First-principles data

A15 Mo3Ge, neutral C at an interstitial site (C_i), 32 atoms/cell
functional: DFT (PBEsol)
maximum host-atom displacement Δr_max: 0.527 Å